{"compound": "MgV2O5", "space_group": "Cmcm, no. 63", "system": "-2.4% axial strain in the [001] direction", "method": "r²SCAN", "theoretical band gap [eV]": 1.32}